Relaxed structures from a DFT study of Ni on B's site at the perfect screw dislocation in BN (F-43m)

They can include metastable forms and reference structures, such as a clean host or a free molecule. Learned potentials proposed many of the starting structures, and made any amorphous part.

The defect in the perfect supercell (B287N288Ni, charge -1, net moment 2 μB), relaxed in r2SCAN:
576
Lattice="13.2641 -12.5055 0 13.2641 12.5055 0 0 0 10.2107" pbc="T T T"
N 13.261 -10.941 0
B 14.733 -10.423 0
N 10.314 -8.851 0
N 14.731 -8.861 0
B 11.787 -8.335 -0.001
B 16.204 -8.341 -0.001
N 7.368 -6.768 0
N 11.785 -6.772 -0.001
N 16.196 -6.78 0.001
B 13.258 -6.253 -0.001
B 17.669 -6.26 0
B 8.84 -6.249 -0.001
N 8.84 -4.686 -0.001
N 13.255 -4.69 -0.001
N 17.64 -4.694 0.014
B 5.895 -4.165 0
B 10.314 -4.167 -0.001
B 14.729 -4.171 -0.001
N 5.895 -2.603 0
N 10.315 -2.605 -0.001
N 23.581 -2.606 0.005
B 2.946 -2.084 0
B 7.368 -2.081 0
B 11.79 -2.085 -0.001
N 2.946 -0.521 0
N 7.369 -0.52 0
N 11.791 -0.524 -0.001
N 20.622 -0.479 0.014
N 25.055 -0.518 0
B 4.419 0.001 0
B 8.843 0.002 0
B 13.266 -0.002 -0.001
B 22.107 0.016 0
N 4.419 1.562 0
N 8.844 1.561 0
N 13.267 1.56 0
N 17.685 1.567 -0.001
N 22.106 1.579 0.001
B 5.894 2.086 0
B 10.32 2.082 0
B 14.741 2.082 0
B 19.158 2.092 0
B 23.579 2.091 -0.001
N 5.892 3.644 0
N 10.323 3.638 0.003
N 14.742 3.646 0
N 19.158 3.655 0
B 7.37 4.175 0
B 11.794 4.165 0.003
B 16.214 4.169 0
B 20.631 4.174 0
N 7.369 5.732 0.004
N 11.801 5.724 0.006
N 16.215 5.732 0
B 8.879 6.233 0.046
B 13.269 6.251 0.003
B 17.686 6.256 0
N 13.275 7.813 0.003
N 17.688 7.819 0
B 10.348 8.311 0.046
B 14.741 8.336 0.001
N 14.74 9.9 0
B 11.784 10.417 0.001
B 13.261 12.504 0
N 9 7.708 0.236
B 12.524 -10.421 1.276
N 12.523 -8.857 1.276
N 16.944 -8.86 1.276
B 9.577 -8.333 1.276
B 13.996 -8.338 1.276
N 9.576 -6.77 1.276
N 13.992 -6.775 1.276
N 18.417 -6.777 1.275
B 11.049 -6.251 1.276
B 15.466 -6.255 1.277
B 6.631 -6.249 1.276
N 6.632 -4.686 1.276
N 11.049 -4.688 1.276
N 15.458 -4.692 1.28
N 19.899 -4.697 1.271
B 8.104 -4.165 1.276
B 12.522 -4.169 1.276
B 16.931 -4.173 1.278
B 21.407 -4.194 1.312
N 3.686 -2.604 1.276
N 8.105 -2.603 1.276
N 12.524 -2.607 1.275
N 16.942 -2.606 1.275
N 21.377 -2.606 1.272
B 5.157 -2.082 1.276
B 9.579 -2.083 1.276
B 14 -2.086 1.275
B 18.425 -2.087 1.269
B 22.844 -2.089 1.272
N 0.738 -0.52 1.277
N 5.158 -0.52 1.276
N 9.58 -0.522 1.276
N 14.001 -0.523 1.275
N 18.42 -0.517 1.275
N 22.844 -0.516 1.276
B 2.208 0 1.276
B 6.631 0.002 1.276
B 11.055 -0.002 1.276
B 15.476 -0.002 1.275
B 19.893 0.016 1.279
B 24.315 -0.001 1.275
N 2.208 1.563 1.276
N 6.631 1.561 1.276
N 11.057 1.557 1.277
N 15.476 1.562 1.276
N 19.892 1.578 1.28
N 24.316 1.567 1.276
B 3.682 2.085 1.276
B 8.107 2.084 1.277
B 12.531 2.08 1.277
B 16.95 2.085 1.276
B 21.368 2.092 1.277
N 8.109 3.64 1.279
N 12.534 3.641 1.278
N 16.95 3.649 1.276
N 21.368 3.655 1.277
B 9.593 4.149 1.292
B 5.157 4.169 1.275
B 14.005 4.166 1.277
B 18.422 4.173 1.276
N 9.607 5.678 1.312
N 14.009 5.728 1.279
N 18.423 5.736 1.276
B 11.073 6.239 1.293
B 6.636 6.253 1.272
B 15.479 6.253 1.277
N 11.114 7.808 1.312
N 15.482 7.816 1.277
B 12.551 8.331 1.293
B 16.951 8.339 1.276
N 12.535 9.9 1.28
B 14.001 10.421 1.277
B 17.684 -6.253 2.55
B 19.164 -4.173 2.544
N 19.16 -2.607 2.547
B 20.638 -2.089 2.545
N 13.262 -10.942 2.552
B 14.735 -10.421 2.552
N 10.313 -8.855 2.552
N 14.733 -8.859 2.552
B 11.786 -8.336 2.552
B 16.209 -8.337 2.551
N 7.367 -6.769 2.552
N 11.785 -6.773 2.552
N 16.206 -6.775 2.551
B 13.258 -6.253 2.552
B 8.84 -6.249 2.552
N 8.84 -4.687 2.552
N 13.255 -4.69 2.553
N 17.68 -4.692 2.55
B 5.895 -4.165 2.552
B 10.313 -4.167 2.552
B 14.73 -4.17 2.553
N 5.895 -2.603 2.552
N 10.314 -2.605 2.552
N 14.734 -2.606 2.551
N 23.587 -2.608 2.555
B 2.948 -2.083 2.553
B 7.368 -2.082 2.552
B 11.789 -2.085 2.552
B 16.212 -2.086 2.55
N 2.948 -0.52 2.553
N 7.369 -0.521 2.553
N 11.791 -0.525 2.552
N 16.21 -0.521 2.551
N 20.632 -0.516 2.551
N 25.055 -0.521 2.553
B 4.42 0.002 2.553
B 8.843 0 2.553
B 13.266 -0.003 2.552
B 17.686 -0.001 2.55
B 22.105 0 2.55
N 4.42 1.563 2.552
N 8.845 1.558 2.554
N 13.268 1.559 2.553
N 17.685 1.566 2.552
N 22.105 1.568 2.552
B 5.895 2.086 2.552
B 10.323 2.075 2.557
B 14.741 2.082 2.552
B 19.158 2.091 2.553
B 23.578 2.085 2.552
N 5.895 3.646 2.552
N 10.329 3.625 2.562
N 14.743 3.645 2.553
N 19.158 3.655 2.553
B 7.373 4.168 2.553
B 11.8 4.158 2.558
B 16.215 4.169 2.553
B 20.631 4.174 2.553
N 7.373 5.726 2.555
N 11.809 5.718 2.563
N 16.217 5.732 2.553
B 8.856 6.239 2.567
B 13.277 6.248 2.559
B 17.687 6.256 2.553
N 8.854 7.807 2.599
N 13.289 7.812 2.563
N 17.689 7.819 2.553
B 10.334 8.328 2.567
B 14.749 8.336 2.557
N 14.743 9.9 2.554
B 11.792 10.417 2.553
B 13.262 12.504 2.552
B 12.524 -10.422 3.828
N 12.523 -8.857 3.828
N 16.946 -8.859 3.828
B 9.576 -8.335 3.828
B 13.997 -8.337 3.828
N 9.576 -6.771 3.828
N 13.995 -6.775 3.828
N 18.42 -6.776 3.827
B 11.049 -6.252 3.828
B 15.471 -6.253 3.827
B 6.631 -6.248 3.829
N 6.632 -4.686 3.829
N 11.048 -4.689 3.828
N 15.467 -4.691 3.826
N 19.895 -4.693 3.826
B 8.104 -4.165 3.829
B 12.521 -4.169 3.827
B 16.948 -4.171 3.825
B 21.38 -4.177 3.835
N 3.687 -2.603 3.829
N 8.105 -2.604 3.829
N 12.524 -2.607 3.828
N 16.946 -2.606 3.825
N 21.372 -2.605 3.827
B 5.158 -2.082 3.829
B 9.579 -2.084 3.829
B 13.999 -2.086 3.827
B 18.426 -2.088 3.825
B 22.845 -2.089 3.828
N 0.737 -0.521 3.829
N 5.158 -0.52 3.829
N 9.58 -0.523 3.829
N 14 -0.523 3.828
N 18.421 -0.52 3.826
N 22.844 -0.52 3.828
B 2.209 0.001 3.829
B 6.632 0.002 3.829
B 11.056 -0.005 3.829
B 15.476 -0.002 3.827
B 19.897 0 3.826
B 24.315 -0.002 3.828
N 2.208 1.563 3.829
N 6.632 1.562 3.829
N 11.059 1.552 3.831
N 15.476 1.562 3.828
N 19.894 1.569 3.827
N 24.315 1.565 3.828
B 3.683 2.086 3.828
B 8.108 2.083 3.829
B 12.533 2.078 3.83
B 16.949 2.085 3.828
B 21.368 2.087 3.828
N 8.11 3.642 3.83
N 12.537 3.637 3.832
N 16.95 3.65 3.829
N 21.367 3.653 3.828
B 5.158 4.17 3.828
B 9.589 4.157 3.833
B 14.008 4.164 3.831
B 18.422 4.174 3.828
N 9.593 5.715 3.835
N 14.014 5.726 3.832
N 18.423 5.737 3.829
B 11.066 6.244 3.834
B 6.636 6.252 3.828
B 15.482 6.252 3.831
N 11.073 7.809 3.835
N 15.487 7.816 3.831
B 12.541 8.332 3.833
B 16.953 8.339 3.83
N 12.533 9.898 3.83
B 14.002 10.42 3.83
N 13.261 -10.942 5.105
B 14.735 -10.421 5.105
N 10.313 -8.855 5.104
N 14.733 -8.859 5.104
B 11.786 -8.337 5.104
B 16.208 -8.337 5.104
N 7.367 -6.768 5.104
N 11.784 -6.773 5.104
N 16.205 -6.776 5.103
B 13.258 -6.253 5.103
B 17.683 -6.253 5.103
B 8.84 -6.249 5.104
N 8.84 -4.687 5.105
N 13.255 -4.69 5.102
N 17.677 -4.691 5.1
B 5.896 -4.165 5.106
B 10.313 -4.167 5.104
B 14.729 -4.17 5.101
B 19.161 -4.173 5.105
N 5.895 -2.603 5.105
N 10.314 -2.605 5.105
N 14.733 -2.606 5.102
N 19.158 -2.605 5.102
N 23.585 -2.608 5.104
B 2.948 -2.083 5.106
B 7.368 -2.082 5.105
B 11.789 -2.086 5.105
B 16.211 -2.085 5.102
B 20.637 -2.086 5.106
N 2.948 -0.52 5.105
N 7.369 -0.521 5.105
N 11.791 -0.525 5.106
N 16.21 -0.521 5.102
N 20.631 -0.514 5.101
N 25.054 -0.521 5.105
B 4.42 0.002 5.105
B 8.843 0 5.105
B 13.266 -0.003 5.105
B 17.686 0 5.102
B 22.105 0 5.104
N 4.42 1.563 5.105
N 8.845 1.559 5.105
N 13.268 1.558 5.106
N 17.684 1.567 5.102
N 22.105 1.569 5.103
B 5.895 2.086 5.105
B 10.322 2.076 5.105
B 14.741 2.082 5.106
B 19.158 2.092 5.101
B 23.577 2.085 5.104
N 5.894 3.646 5.104
N 10.327 3.63 5.104
N 14.743 3.645 5.107
N 19.157 3.656 5.103
B 7.372 4.169 5.106
B 11.799 4.16 5.106
B 16.215 4.169 5.106
B 20.631 4.174 5.104
N 7.372 5.727 5.103
N 11.806 5.721 5.105
N 16.217 5.732 5.107
B 8.852 6.244 5.101
B 13.275 6.248 5.106
B 17.687 6.256 5.106
N 8.85 7.81 5.079
N 13.283 7.812 5.104
N 17.689 7.819 5.106
B 10.327 8.33 5.102
B 14.746 8.336 5.105
N 14.742 9.9 5.106
B 11.79 10.418 5.106
B 13.261 12.504 5.105
B 12.523 -10.421 6.381
N 12.522 -8.857 6.38
N 16.943 -8.86 6.38
B 9.577 -8.333 6.38
B 13.995 -8.338 6.38
N 9.576 -6.77 6.38
N 13.991 -6.776 6.379
N 18.415 -6.777 6.379
B 11.049 -6.251 6.38
B 15.464 -6.255 6.377
B 6.631 -6.248 6.381
B 19.896 -6.25 6.382
N 6.632 -4.686 6.382
N 11.048 -4.688 6.38
N 15.454 -4.692 6.372
N 19.89 -4.695 6.376
B 8.104 -4.165 6.381
B 12.522 -4.169 6.38
B 16.927 -4.172 6.372
B 21.389 -4.184 6.364
N 3.686 -2.604 6.382
N 8.105 -2.603 6.381
N 12.524 -2.607 6.38
N 16.939 -2.605 6.375
N 21.372 -2.6 6.377
B 5.157 -2.082 6.382
B 9.579 -2.083 6.381
B 14 -2.086 6.38
B 18.422 -2.085 6.381
B 22.84 -2.087 6.383
N 0.737 -0.521 6.381
N 5.158 -0.52 6.381
N 9.58 -0.522 6.382
N 14.001 -0.523 6.381
N 18.418 -0.514 6.376
N 22.843 -0.515 6.38
B 2.208 0 6.381
B 6.631 0.002 6.381
B 11.055 -0.002 6.382
B 15.476 -0.002 6.38
B 19.892 0.019 6.373
B 24.314 0 6.382
N 2.208 1.563 6.381
N 6.632 1.562 6.381
N 11.057 1.557 6.383
N 15.476 1.562 6.381
N 19.891 1.581 6.373
N 24.315 1.567 6.38
B 3.682 2.085 6.381
B 8.107 2.085 6.382
B 12.531 2.08 6.383
B 16.95 2.085 6.38
B 21.367 2.093 6.378
N 8.108 3.642 6.381
N 12.534 3.641 6.383
N 16.95 3.649 6.381
N 21.368 3.656 6.379
B 5.156 4.17 6.381
B 9.589 4.156 6.375
B 14.005 4.166 6.383
B 18.422 4.173 6.38
N 9.599 5.697 6.364
N 14.009 5.728 6.383
N 18.423 5.736 6.381
B 11.066 6.243 6.376
B 15.479 6.253 6.383
N 11.092 7.809 6.364
N 15.481 7.816 6.383
B 12.541 8.332 6.376
B 16.95 8.339 6.383
N 12.532 9.899 6.381
B 14 10.42 6.382
N 8.937 7.748 7.484
N 17.632 -4.693 7.631
N 20.618 -0.473 7.633
B 8.862 6.248 7.629
B 10.327 8.319 7.63
N 13.261 -10.942 7.657
B 14.733 -10.423 7.657
N 10.314 -8.851 7.657
N 14.73 -8.861 7.656
B 11.787 -8.335 7.657
B 16.203 -8.341 7.656
N 7.368 -6.768 7.657
N 11.785 -6.772 7.657
N 16.195 -6.78 7.654
B 13.258 -6.253 7.656
B 17.666 -6.258 7.652
B 8.84 -6.249 7.657
N 8.841 -4.686 7.657
N 13.255 -4.691 7.656
B 5.895 -4.165 7.658
B 10.314 -4.167 7.657
B 14.728 -4.171 7.654
B 19.116 -4.181 7.652
N 5.895 -2.603 7.658
N 10.315 -2.605 7.657
N 14.732 -2.607 7.655
N 19.147 -2.598 7.653
N 23.579 -2.604 7.654
B 2.946 -2.084 7.658
B 7.368 -2.081 7.658
B 11.79 -2.085 7.657
B 16.21 -2.087 7.655
B 20.63 -2.044 7.655
N 2.946 -0.521 7.658
N 7.369 -0.52 7.658
N 11.791 -0.524 7.658
N 16.21 -0.521 7.656
N 25.055 -0.518 7.657
B 4.419 0.001 7.658
B 8.843 0.002 7.658
B 13.266 -0.002 7.658
B 17.687 0.001 7.655
B 22.104 0.017 7.653
N 4.419 1.562 7.657
N 8.844 1.562 7.658
N 13.267 1.56 7.658
N 17.685 1.568 7.656
N 22.106 1.58 7.654
B 5.894 2.086 7.657
B 10.32 2.083 7.659
B 14.741 2.083 7.658
B 19.158 2.093 7.655
B 23.579 2.091 7.657
N 5.891 3.644 7.657
N 10.323 3.64 7.659
N 14.742 3.645 7.659
N 19.158 3.656 7.657
B 7.369 4.175 7.658
B 11.794 4.166 7.659
B 16.214 4.169 7.658
B 20.631 4.175 7.657
N 7.365 5.731 7.653
N 11.799 5.725 7.658
N 16.215 5.732 7.659
B 13.268 6.25 7.66
B 17.686 6.256 7.658
N 13.273 7.813 7.659
N 17.688 7.819 7.658
B 14.74 8.336 7.66
N 14.739 9.9 7.659
B 11.783 10.418 7.658
B 13.26 12.504 7.657
B 12.525 -10.417 8.934
N 12.524 -8.854 8.934
N 16.936 -8.869 8.933
B 9.577 -8.332 8.934
B 13.995 -8.337 8.933
N 9.577 -6.769 8.934
N 13.992 -6.775 8.933
N 18.388 -6.807 8.932
B 11.049 -6.251 8.934
B 15.464 -6.256 8.932
B 19.855 -6.256 8.928
B 6.631 -6.248 8.934
N 19.668 -4.755 8.91
N 6.632 -4.686 8.934
N 11.049 -4.688 8.934
N 15.456 -4.692 8.932
B 8.104 -4.165 8.934
B 12.522 -4.169 8.933
B 16.929 -4.173 8.928
N 3.685 -2.604 8.934
N 8.105 -2.603 8.934
N 12.524 -2.607 8.933
N 16.94 -2.606 8.931
N 21.356 -2.377 8.914
B 5.157 -2.082 8.934
B 9.579 -2.083 8.934
B 14 -2.086 8.933
B 18.422 -2.086 8.928
B 22.832 -2.048 8.93
N 0.735 -0.522 8.934
N 5.157 -0.52 8.934
N 9.58 -0.522 8.934
N 14.001 -0.523 8.933
N 18.42 -0.514 8.931
N 22.861 -0.481 8.933
B 2.206 -0.002 8.934
B 6.631 0.003 8.934
B 11.055 -0.001 8.934
B 15.477 -0.002 8.933
B 19.893 0.018 8.929
B 24.32 0.014 8.934
N 2.205 1.56 8.934
N 6.632 1.563 8.934
N 11.057 1.558 8.935
N 15.476 1.563 8.934
N 19.892 1.58 8.933
N 24.321 1.577 8.934
B 3.678 2.081 8.934
B 8.107 2.088 8.934
B 12.53 2.082 8.935
B 16.95 2.085 8.933
B 21.368 2.094 8.933
N 8.107 3.648 8.935
N 12.533 3.643 8.936
N 16.95 3.65 8.934
N 21.368 3.657 8.934
B 5.144 4.159 8.933
B 9.584 4.172 8.936
B 14.004 4.167 8.935
B 18.422 4.173 8.934
N 9.591 5.726 8.938
N 14.007 5.729 8.936
N 18.423 5.736 8.934
B 11.056 6.251 8.938
B 15.477 6.253 8.935
N 11.063 7.806 8.938
N 15.48 7.816 8.935
B 12.525 8.331 8.936
B 16.949 8.339 8.935
N 12.527 9.898 8.935
B 13.997 10.419 8.935
Ni 21.384 -4.187 9.005
B 19.119 -4.184 10.196
N 14.733 -2.607 10.209
N 19.152 -2.602 10.203
B 16.211 -2.087 10.208
B 20.633 -2.044 10.197
N 16.211 -0.521 10.209
B 17.687 0 10.208
